## ordered InSe₀.₅S₂.₅ in P1, No. 1
HSE06+D3(BJ) results
hole effective mass (harmonic mean over directions): 1.322 m_0
Voigt–Reuss–Hill shear modulus: 11.04 GPa
VRH-averaged elastic modulus E: 28.57 GPa
maximum phonon frequency at Γ (simulation cell): 495.7 cm⁻¹
alloy formation enthalpy from the P1 parent compounds InSe₃ and InS₃: -2.507 meV atom⁻¹
Poisson's ratio (Voigt–Reuss–Hill average): 0.294

## ordered CdS₀.₂₅Se₀.₂₅Te₀.₅ in P-42m, No. 111, +6.75% shear strain between [001] and [100]
DFT (PBEsol) results
remark: without LO-TO splitting
highest phonon wavenumber at q = 0 (without LO–TO splitting): 242 cm⁻¹

## Ti₂GeO in R-3m, No. 166
SevenNet-0 (machine-learned potential) results
remark: doubtful: the cell is unstable against strain in DFT
Voigt–Reuss–Hill shear modulus: 46.90 GPa
VRH-averaged elastic modulus E: 128.3 GPa
elastic stiffness c11: 225.3 GPa
elastic stiffness c12: 115.6 GPa
elastic stiffness c13: 136.0 GPa
elastic stiffness c33: 226.3 GPa

## Mn₂CoIn in P4mm, No. 99
MACE-MPA-0 (machine-learned potential) results
Voigt–Reuss–Hill shear modulus: 49.37 GPa
VRH-averaged elastic modulus E: 123.5 GPa
elastic stiffness c11: 121.8 GPa
elastic stiffness c12: 68.14 GPa
elastic stiffness c13: 69.51 GPa
elastic stiffness c33: 92.37 GPa

## ordered Y₃Sn₀.₅Ge₀.₅C in Fm-3m, No. 225
r2SCAN meta-GGA results
cell length a: 9.700 Å
density: 5.449 g/cm³
nearest-neighbor distance averaged over all atoms: 2.626 Å

## Ta₂CSe₂ in C2/m, No. 12
r2SCAN+D3(BJ) results
average DOS within approximately ±0.4 eV of the Fermi level: 0.203 states/eV per atom
maximum phonon frequency at Γ (simulation cell): 623.8 cm⁻¹

## NaCaLaBr₆ in P3, No. 143, -2.25% biaxial strain in the (11-20) plane
PBEsol+D3 results
theoretical minimum vertical band gap: 3.188 eV

## NbBS in R-3m, No. 166
r2SCAN+D3(BJ)-ATM results
atomic volume: 14.1 Å3/atom

## Rh₂CuSi₂ in P4/mbm, No. 127
r2SCAN meta-GGA results
average DOS within approximately ±0.2 eV of the Fermi level: 0.203 states/eV per atom

## InSbO4 in Cmcm
MS-PBEl results
formation energy from the elements: -1.24 eV/atom

## Al₂InB₂As₅ in Cm, No. 8
r2SCAN+rVV10 results
formation energy from the elements: -0.17 eV/atom

## PbSiGe2 in C2/m
DFT (PBEsol) results
bulk modulus B0: 55 GPa

## Rh₃MgIn₂ in P-3m1, No. 164
PET-OMAD-S (machine-learned potential) results
atomic volume: 15.7 Å3/atom

## CuScTe2 in I-42d
HISS results
theoretical band gap: 2.18 eV

## ScTiP₂ in R-3m, No. 166, at 15 GPa
DFT-LDA results
average DOS within approximately ±0.2 eV of the Fermi level: 0.467 states/eV per atom
average Fermi velocity: 4.691 10⁵ m/s

## Co₆Zn₃Si₂Ge in Cmmm, No. 65
HSE12 results
average DOS within approximately ±0.4 eV of the Fermi level: 0.292 states/eV per atom